At the rev-vdW-DF2 level, an ordered monolayer of the phosphonic acid C11H25O3P (R-PO(OH)2 → RPO3H* + ½ H2, R = undecyl) on bare TiN(100) surface (areal density 4.48 nm⁻², 2-molecule supercell) (remark: this kind of calculation missed its lab check) shows a monolayer thickness (from the uncoated surface's top atom to the molecules', not counting H) of 14.2 Å. According to transition-state theory on RPBE, a single Ru adatom at a type-A step edge (square microfacet) of Co(0001) (remark: the same calculation in r2SCAN+rVV10 missed its lab check on barriers; the prefactor is assumed, and may be tenfold off; only a scale, as the barrier is under 3 kT) has a rate per path of descending the step by exchange (400 °C) of 1.5e+11 s⁻¹. At the RPA@PBEsol//r²SCAN+rVV10 level, SiMe3Cl adsorbed on β-Si3N4(0001) with 6.0 F and 6.0 NH per nm² (coverage 0.67 per nm², intact) (remark: not checked against measurements) shows an adsorption energy (negative if bound) of -0.32 eV. At the r²SCAN level, a Zn atom (bonded to 4 O; 3.82 Å from the defect) at an O vacancy holding two H (charge +2; as one H on metal and a hydroxyl; the missing O was bonded to 3 In and 1 Ga; nearest metals Ga at 1.9 Å, In at 2.3 Å, In at 2.4 Å, In at 2.6 Å and In at 3.5 Å) in low-density amorphous InGaZnO4 (5.53 g/cm³) (remark: not checked against measurements; a learned potential made the glass; includes a lasting rearrangement of the glass; without the cell's charged background, about 0.2 eV higher per unit of positive charge; with the core hole its sign may differ) shows an initial-state Zn 1s binding-energy shift (relative to its element's mean in the defect-free film) of 0.68 eV and an initial-state Zn 1s binding-energy shift (relative to the same atom without the defect) of 0.14 eV. According to rev-vdW-DF2//r²SCAN+rVV10, the reaction Mn* + 2 Cl* → Mn vacancy + MnCl2(g) at a top Mn atom (originally bonded to 5 Cl) on MnCl2(10-14) (1.58 nm² slab cell) (remark: not checked against measurements) has a desorption energy of the etch product of 2.31 eV. According to r²SCAN on r²SCAN+rVV10 geometries, the reaction Si-N + H2O → Si-OH + H-N of one molecule with one Si-N bond in hydrogenated amorphous silicon nitride (a-SiN:H, 20 at.% H, Si44N62H26 supercell) (single typical site: bond length 1.71 Å, Si under attack with 4 N neighbors, departing N with 3 Si neighbors and angles to the bond of 111° and 131°) (remark: the same calculation in r2SCAN+rVV10 missed its lab check on reaction energies; the glass is a bond-switching model; other bonds change too; the attacked bond doesn't fully break) has a reaction energy (from the free gas and the empty glass, negative if favourable) of 1.27 eV. According to rev-vdW-DF2, H in place of one Ir atom 4.4 Å below the Al/Ir-terminated IrAl(110) surface (H sits at the side of the vacancy, whose formation is included) (remark: this method missed its lab check on pure metals) has a substitution energy (H taken from gaseous ½ H2, Ir returned to solid Ir) of 1.89 eV. At the rev-vdW-DF2 level, an adatom of Se on free-standing monolayer 1T-ZrSe2 shows a most stable charge with Fermi level in mid gap of 0.00 e.